formula, space group, theory, magnetic moment [μ_B/atom]
Sc4CS5, #2, DFT-r2SCAN, 0.0
In2HfGeTe6, #11, DFT-r2SCAN, 0.0
GdRuO4, Pca21, DFT-r2SCAN, 0.0
RuIrSn6, #98, DFT-r2SCAN, 0.0